DFT results

compound; symmetry; system; functional; remark; phonon frequency at 50% thermal conductivity accumulation [THz]; phonon MFP Λ at κ_cum/κL = 50% [nm]
4H-SiC; -; carbon monovacancy (V_C), 4H polytype, quasicubic carbon site, +2 charge state, defect density 1 × 10²⁰ cm⁻³, relaxation time approximation at 300 K without phonon-electron scattering; HSE06 (partly with r²SCAN force constants) + T-matrix and Boltzmann transport; "the same calculation in r2SCAN missed its lab check on dopants that give free carriers; the defect's scattering is probably a little low; from a small supercell, whose images affect the defect strongly; a lower structure may have been missed; this charge state may not be the stable one"; 2.6; 1800
alpha-Al₂O₃; -; substitutional lanthanum on the aluminum site, charge q = 0, with off-site relaxation of La, n_def = 1×10²⁰ cm⁻³, T = 300 K, relaxation-time approx.; HSE06 (partly with r²SCAN force constants) + T-matrix and Boltzmann transport; "the same calculation in r2SCAN missed its lab check; may not be converged in the phonon mesh"; 4.9; 34
diamond cubic Si; -; interstitial chlorine, defects of charge +1 at 1×10²⁰ cm⁻³, 300 K, single-mode relaxation time approximation, no scattering by free electrons or holes; r²SCAN + T-matrix and Boltzmann transport; "this method missed its lab check on dopants that give free carriers; rough, as an atom is too loosely held to be harmonic"; 1.9; 1000
ZnInGaO₄; R3m; substitutional platinum on the zinc site, modeled as ordered, 1 x 10^20 defects per cm^3 of charge +2 and 2 unpaired spins, ignoring phonon scattering by free carriers, within the RTA at 300 K; PBEsol (partly with r²SCAN force constants) + T-matrix and Boltzmann transport; "the same calculation in r2SCAN missed its lab check on dopants that give free carriers; the defect's scattering is probably a little low; leaves out scattering by the defect's spin or reorientation; the real, disordered material conducts heat much less well"; 1.8; 110
wurtzite GaN; -; interstitial silicon, defects of charge +4 at 1×10²⁰ cm⁻³, 300 K, single-mode relaxation time approximation, no scattering by free electrons or holes; r²SCAN + T-matrix and Boltzmann transport; "this method missed its lab check on dopants that give free carriers; the defect's scattering is probably a little low"; 1.5; 1500
ZB GaAs; -; substitutional gold on the gallium site, defects of charge -2 at 1×10²⁰ cm⁻³, 300 K, single-mode relaxation time approximation, no scattering by free electrons or holes; PBEsol (partly with r²SCAN force constants) + T-matrix and Boltzmann transport; "the same calculation in r2SCAN missed its lab check on dopants that give free carriers; the defect's scattering is probably a little low; from a small supercell, whose images affect the defect strongly"; 1.8; 85
C; Fd-3m; Mg on C's site, charge -2, no free-carrier scattering, 1e20 defects/cm³, 300 K, relaxation-time approximation; HSE06 (partly with r²SCAN force constants) + T-matrix and Boltzmann transport; "the same calculation in r2SCAN missed its lab check on dopants that give free carriers; from a small supercell, whose images affect the defect strongly"; 5.1; 2500
zinc-blende Ge₀.₅Si₀.₅; -; substitutional niobium on the germanium site, chemically ordered cell, 1E20 defects/cc, each of charge +1, Nb relaxes away from the substitutional site, carrier scattering of phonons omitted, single-mode RTA, 300 K; PBEsol (partly with r²SCAN force constants) + T-matrix and Boltzmann transport; "the same calculation in r2SCAN missed its lab check on dopants that give free carriers; from a small supercell, whose images affect the defect strongly; the real, disordered material conducts heat much less well"; 1.2; 980
wurtzite AlN; P6₃mc; substitutional nickel on the aluminum site, neutral defect with 3 unpaired electrons, concentration 1 × 10²⁰ cm⁻³, T = 300 K, RTA; PBEsol (partly with r²SCAN force constants) + T-matrix and Boltzmann transport; "the same calculation in r2SCAN missed its lab check; leaves out scattering by the defect's spin or reorientation"; 3.3; 450
wurtzite InN; P6₃mc; substitutional tin on the indium site, defects of charge +1 at 1×10²⁰ cm⁻³, 300 K, single-mode relaxation time approximation, no scattering by free electrons or holes; PBEsol (partly with r²SCAN force constants) + T-matrix and Boltzmann transport; "the same calculation in r2SCAN missed its lab check on dopants that give free carriers; the defect's scattering is probably a little low; the host's gap nearly or wholly closes in this functional"; 2.2; 220
zinc-blende InP; -; interstitial fluorine, defects of charge -1 at 1×10²⁰ cm⁻³, 300 K, single-mode relaxation time approximation, no scattering by free electrons or holes; r²SCAN + T-matrix and Boltzmann transport; "this method missed its lab check on dopants that give free carriers; the defect's scattering is probably a little low"; 1.3; 450
rutile SnO2; P42/mnm; Nb on Sn's site, charge +1, no free-carrier scattering, 1e20 defects/cm³, 300 K, relaxation-time approximation; HSE06 (partly with r²SCAN force constants) + T-matrix and Boltzmann transport; "the same calculation in r2SCAN missed its lab check on dopants that give free carriers; the defect's scattering is probably a little low; the change in the bonds probably reaches beyond the atoms calculated"; 2.9; 83